First-principles data

compound & symmetry & functional & result \\
\hline
AlAsO$_{4}$ & I4$_{1}$md & r2SCAN+rVV10 & electron DOS mass 0.35 m0; smallest principal value of the conduction-band effective mass tensor 0.33 m0; maximum directional electron effective mass 0.37 m0; energy separation to the next conduction band at the CBM 2.89 eV; density of states effective mass of holes m$_{dh}$ 1.40 m0; hole effective mass in the lightest direction 1.25 m0 \\
Ti$_{2}$SrBaO$_{6}$ & Fm$\bar{3}$m & DFT (r2SCAN) & total magnetic moment per atom 0.0 μB per atom \\